Computed values

Task: estimate the r2SCAN+U result for tetragonal ZnF$_2$ (space group I-42d).
Answer: D$_{calc}$ 2.44 g/cm³
Experimentally, ZnF2 (tetragonal, P42/mnm) has a density of 4.9 g/cm³.

Q: What does r²SCAN give for tetragonal Ni$_4$Al$_3$Sn (space group P4/mmm)?
A: The mean atomic volume is 13 Å^3/atom.

Q: What does r2SCAN+rVV10 give for tetragonal PbBiO$_2$Br (space group P4/mmm)?
A: The modulus of rigidity is 30 GPa and the modulus of elasticity is 76 GPa.

Task: estimate the G₀W₀@r2SCAN, before the exciton result for orthorhombic Sc(SO$_4$)Br (space group Pnma).
Answer: calculated G₀W₀ quasiparticle gap (excitonic effects neglected) 6.63 eV

Q: What does PBE give for tetragonal CaLa$_2$S$_4$ (space group I-42d)?
A: The calculated smallest direct gap is 2.20 eV.
In experiments on CaLa2S4 (Th3P4 type, I-43d), the band gap is 2.7 eV (powder).

Q: What does r²SCAN give for trigonal LaMg$_5$P$_4$ (space group P-3m1)?
A: The D$_{calc}$ is 3.05 g/cm³, the energy relative to competing phases is 14 meV atom⁻¹, the cohesion energy is 3.57 eV per atom and the N(E$_F$) is 0.15 per eV per atom.

Q: What does HSE06, on the structure from r2SCAN+rVV10 give for Zn(OCN)2 (space group C2/m)?
A: The electronic contribution to the relative permittivity at the HSE06 level is 2.83.

Task: estimate the r²SCAN result for orthorhombic SrNb$_2$O$_6$ (space group Pmm2).
Answer: D$_{calc}$ 4.94 g/cm³, energy relative to competing phases 40 meV atom⁻¹ and cohesion energy 6.61 eV per atom
When SrNb2O6 (monoclinic, P21/c) is measured, the density is 5.11 g/cm³ (298 K).

Q: What does r2SCAN+rVV10 give for hexagonal V$_2$NiSb$_2$ (space group P-6m2)?
A: The mean atomic volume is 18 Å^3/atom.

Q: What does r²SCAN give for tetragonal Zr$_3$MoO$_8$ (space group I-42m)?
A: The maximum local magnetic moment is 1.05 Bohr magnetons, the μ$_{0M}$ is 0.00 T and the FM stabilisation energy against the most favourable competing order is -6 meV per magnetic atom.

Task: estimate the the RPA on the volume (on PBEsol's orbitals) result for tetragonal Li$_2$MgF$_4$ (space group P4$_1$22).
Answer: equilibrium volume V$_0$ within the random phase approximation (RPA) 10.07 Å^3/atom

Task: estimate the r²SCAN result for monoclinic K$_6$Ir$_2$O$_7$ (space group C2/m).
Answer: maximum local magnetic moment 1.03 Bohr magnetons, μ$_{0M}$ 0.00 T and FM stabilisation energy against the most favourable competing order -106.6 meV per magnetic atom

Q: What does PBE give for rhombohedral Tl$_4$Te$_3$S$_8$ (space group R-3m)?
A: The ΔH$_f$ is -0.1 eV per atom.

Q: What does r²SCAN give for cubic Gd$_4$Pt$_3$Bi$_4$ (space group P-43m)?
A: The maximum local magnetic moment is 7.06 Bohr magnetons, the μ$_{0M}$ is 0.00 T, the absolute spin polarisation at the Fermi level is 0.0 % and the FM stabilisation energy against the most favourable competing order is -8 meV per magnetic atom.

Task: estimate the HSE06 result for hexagonal TlScSe$_2$ (space group P6$_3$/mmc).
Answer: calculated energy band gap 1.1 eV

Q: What does r²SCAN give for trigonal PdRh$_2$TiTe$_6$ (space group P-31c) (spin polarisation off)?
A: The calculated energy band gap is 0.0 eV.

Task: estimate the PBE result for scheelite-type KRuO$_4$.
Answer: ΔH$_f$ -1.2 eV per atom

Q: What does PET-MAD, harmonic (on a structure that the potential relaxed and DFT didn't) give for cubic LiBeN (space group P2$_1$3)?
A: The minimum optical mode frequency at Γ from a machine-learning force field (MLFF, imaginary modes negative) is 324 1/cm, the MLIP highest zone-center phonon frequency without the non-analytical correction is 899 1/cm, the minimum phonon frequency over cell-doubling q-points with a machine-learned interatomic potential (negative values denote imaginary frequencies) is 218 1/cm, the largest imaginary phonon frequency from a machine-learning potential (given as negative, 0 if none) is 0 1/cm, the phonon ω$_{max}$ (MLIP) is 975 1/cm and the mean phonon frequency ⟨ω⟩ (MLIP) is 549 1/cm.

Task: estimate the HSE06 result for monoclinic Rb$_3$AgO$_2$ (space group C2/c).
Answer: calculated energy band gap 2.5 eV

Q: What does r²SCAN give for CsRb2Ag3Sb2 (space group R-3m) (no spin)?
A: The ΔH$_f$ is -0.4 eV per atom.

Task: estimate the r²SCAN result for hexagonal Ti$_3$Fe$_3$Ge$_2$Si (space group P-62m).
Answer: mean atomic volume 14 Å^3/atom

Q: What does HSE06 give for monoclinic Cs$_2$TiS$_3$ (space group C2/m)?
A: The calculated smallest direct gap is 2.56 eV.

Q: What does r²SCAN give for orthorhombic LaNiIr$_4$ (space group Ima2)?
A: The D$_{calc}$ is 15.69 g/cm³, the cohesion energy is 6.59 eV per atom and the N(E$_F$) is 0.898 per eV per atom.

Task: estimate the r2SCAN+rVV10 result for rhombohedral ordered SrI$_{0.5}$Cl$_{1.5}$ (space group R3m).
Answer: magnetic moment 0.0 Bohr magnetons per atom